## Pt (Fm-3m), free-standing [111] NW (diameter 0.73 nm), 19 atoms per unit cell, T = 300 K, transport along the wire axis, projected onto atomic spheres
DFT-PBEsol results
ballistic conductance fraction at undercoordinated sites: 96.0 %

## reaction C6H6* → cyclo[CCHCHCHCHCH]* + H* on N/Ti-terminated TiN(100)
RPBE//rev-vdW-DF2 results
remark: not checked against measurements
reaction energy with each species adsorbed separately: 0.77 eV

## isolated neutral S–Sc diatomic system, lowest state identified, atoms colliding head-on, vs. initial relative kinetic energy
scalar-relativistic ωB97M-V results
remark: not checked against measurements
internuclear separation at closest approach for E = 1 eV: 1.630 Å
internuclear separation at closest approach for E = 3 eV: 1.571 Å
internuclear separation at closest approach for E = 10 eV: 1.430 Å
internuclear separation at closest approach for E = 30 eV: 1.209 Å
internuclear separation at closest approach for E = 100 eV: 0.941 Å
internuclear separation at closest approach for E = 300 eV: 0.701 Å

## amorphous phase of In-Ga-Zn-O with 5:1:3 cation stoichiometry, O atom (bonded to 3 In and 1 Zn; 3.47 Å from the defect) at interstitial H (charge +1; as a hydroxyl; nearest metals Zn at 2.4 Å, In at 2.7 Å, In at 2.9 Å, In at 2.9 Å and In at 2.9 Å)
LAK on r2SCAN geometries results
remark: such values missed their lab check; a learned potential made the glass; includes a lasting rearrangement of the glass
¹⁷O NMR quadrupolar coupling parameter C_Q: -2.23 MHz

## NiSi (Pnma), freestanding 1.84 nm (010) film, 11 atomic layers thick, top surface covered by an ordered fluorine overlayer at 3.5 atoms nm⁻², T = 300 K, current ∥ [100], from atomic-sphere projections
DFT-r2SCAN results
proportion of the total ballistic conductance G_bal in the fluorine adlayer: 0.2 %
ballistic conductance projected onto layer 1 from the top (Ni + Si), normalized to the total: 10.5 %
ballistic conductance projected onto layer 2 from the top (Ni + Si), normalized to the total: 8.4 %
ballistic conductance projected onto layer 3 from the top (Ni + Si), normalized to the total: 8.0 %
ballistic conductance projected onto layer 4 from the top (Ni + Si), normalized to the total: 8.2 %
ballistic conductance projected onto layer 5 from the top (Ni + Si), normalized to the total: 8.6 %

## amorphous Ga-Zn oxide (Ga:Zn = 5:1), O atom (neighbours Ga at 1.85 Å (which has 4 O), Ga at 1.90 Å (4 O), Zn at 2.16 Å (4 O), Ga at 2.17 Å (4 O); 2.48 Å from the defect) at an O vacancy holding one H (charge 0; as H on metal; the missing O was bonded to 2 Ga and 1 Zn; nearest metals Ga at 1.8 Å, Zn at 2.0 Å, Ga at 2.2 Å, Ga at 2.6 Å and Ga at 2.8 Å)
HSE06 on r2SCAN geometries results
remark: a learned potential made the glass; this form is never the stable one in HSE06
l = 0 component of the spin population in the atom's PAW augmentation sphere: 0.007 electrons
atomic p spin population (PAW sphere): 0.029 electrons

## non-crystalline InGaZnO4, O atom (neighbours Ga at 1.87 Å (which has 4 O), In at 2.16 Å (5 O), In at 2.21 Å (5 O), In at 2.36 Å (5 O); 2.32 Å from the defect) at interstitial H (charge -1; as H on metal; nearest metals In at 2.1 Å, In at 2.1 Å, Zn at 2.7 Å, Ga at 2.7 Å and In at 2.7 Å)
LAK ΔSCF on r2SCAN geometries results
remark: not checked against measurements; a learned potential made the glass; usually not the lowest form at this charge; without the cell's charged background, about 0.2 eV higher per unit of positive charge
O 1s XPS binding energy shift vs. the mean over O atoms in the defect-free film: -0.05 eV

## polar orthorhombic HfO2 (Pca21), complex of N replacing O and Si replacing Hf (NO–SiHf), lowest-energy configuration for each charge state
DD-r2SCAN results
remark: not checked against measurements
defect relaxation volume in charge state -1 at EF = E_VBM: 3.7 Å³
relaxation volume for q = -1, EF at the CBM: 1.9 Å³
dΔE_f/dε for (001) in-plane biaxial strain (positive in tension), q = -1, εF = 0 at the VBM: -105 meV/%
first derivative of the defect formation energy with respect to tensile strain, [100] uniaxial stress, q = -1, Fermi level pinned at the top of the valence band: -40 meV/%

## the gas-phase dissociative ionization e⁻ + SiCpCl → SiCl⁺ + Cp + 2 e⁻
PBE0-D3(BJ)//ωB97X-D3(BJ) results
remark: not checked against measurements
thermodynamic threshold energy at 0 K: 10.64 eV

## P42/nmc tetragonal Hf0.5Zr0.5O2 containing 6.25% scandium and 6.25% tantalum on the metal sites, stress-free, Hf14Zr14Sc2Ta2O64 SQS supercell, one configuration
DFT-r2SCAN results
remark: not checked against measurements
smallest of the three pseudocubic lattice parameters: 5.067 Å
pseudocubic lattice parameter bpc, with apc ≤ bpc ≤ cpc: 5.071 Å
largest of the three pseudocubic cell lengths: 5.212 Å

## [Hg(OH)2(H2O)] dissolved in water, T-shaped, singlet
B3LYP-D4/C-PCM with no outer waters results
distance from the most positive H to its bonded O atom: 0.970 Å
E_ZPE: 125.4 kJ mol⁻¹
co-ordination number of the mercury centre: 3

## bare β-Ga2O3(010), ligand transfer O* + SO2Cl2 → O-SO2Cl* + Cl*, which hands Cl to a top Ga atom (originally bonded to 3 O), 1.37 nm² cell
rev-vdW-DF2//r2SCAN+rVV10 results
remark: not checked against measurements; the surface is metastable, as it has a lower form
adsorption energy before reaction (negative if bound): -0.77 eV
reaction energy from the separated reactants to the product: -3.21 eV

## reaction AlF2(NH2)(g) → AlF(NH2)(g) + F(g)
ωB97M-V//ωB97X-D3(BJ) results
remark: not checked against measurements
bond dissociation energy (BDE) at 0 K: 6.82 eV

## reaction WF2Cl4(g) → WF2Cl3(g) + Cl(g)
B2GP-PLYP-D3(BJ)//ωB97X-D3(BJ) results
remark: not checked against measurements
bond dissociation energy (BDE) at 0 K: 2.55 eV

## polar orthorhombic (Pca21) HfO2 with Sc on 12.5% of the cation sites and compensating vacancies on 3.12% of the O sites, (001) film at +2% biaxial strain, one quasi-random Hf28Sc4O62 cell
DFT-r2SCAN results
remark: not checked against measurements
average clamped static dielectric constant: 25.7
out-of-plane static relative permittivity of the film, strain-clamped: 29.5
mean optical dielectric constant: 4.62
static dielectric constant for E ∥ a (long axis), clamped cell: 21.5
static dielectric constant along b at fixed strain: 26.0
κ along the polar axis c (static, fixed strain): 29.5

## AlN(0001) with three OH and one H2O per four surface Al atoms (one adsorbate on each), band of the Al-O stretch of OH2 bonded to Al (mixed with the motion of the slab's own bonds; 2 modes per cell), computational cell 1.0 nm² in area
rev-vdW-DF2 results
remark: the slab has an unscreened polarization field
mean bond distance of the stretching bonds: 1.858 Å